Simulation summary

Calculations on CaFePdGe2 [I-4m2] with r²SCAN + SOC yield a magnetic anisotropy constant of -0.93 MJ/m³ and a magnetic anisotropy energy of -0.53 meV per magnetic atom.

Calculations on RbNpF6 [R-3] with hybrid DFT (HSE06) yield a calculated least direct gap of 3.54 eV.

Calculations on C14H15AlBCl4NO2 [P-1] with r²SCAN+rVV10 yield an energy above hull of 172 meV/atom, a cohesive energy of 4.88 eV/atom and a density of 1.57 g/cm³.

With r²SCAN+rVV10, we obtain for BaCa3Ni [Pmn2_1] an interband ε2 (0.5 eV) of 66, an interband ε2 (0.75 eV) of 48, an interband ε2 (1 eV) of 30, an interband ε2 (1.25 eV) of 23, an interband ε2 (1.5 eV) of 15 and an interband ε2 (2 eV) of 9.9.

Calculations on K3LiNp2S6 [C2/m] with r²SCAN+rVV10 yield a band centre from the valence band top (filled shells, S 3p) of -1.86 eV.

Calculations on KLiUTe3 [Cmcm] with r²SCAN+rVV10 yield a nearest neighbours (Li–Te) of 2.72 Å, a nearest neighbours (U–Te) of 3.07 Å and a nearest neighbours (K–Te) of 3.52 Å.

With r²SCAN+U, we obtain for Co3Mn(PO4)4 [Pm] an elastic constant (C11) of 136 GPa, an elastic constant (C12) of 0.4 GPa, an elastic constant (C13) of 70.0 GPa, an elastic constant (C22) of 129 GPa, an elastic constant (C23) of 5.6 GPa and an elastic constant (C33) of 162 GPa.

With DFT (r2SCAN), we obtain for PtCuSi [Pnma] a width of hyperbolic range of 0.00 eV and a mean interband ε2 from 800 to 2500 nm of 32.